Computed values

We ran r2SCANh on Sr2BiFeO6 (P21/c) and found that its theoretical least direct gap is 1.82 eV and its density is 6.80 g/cm³.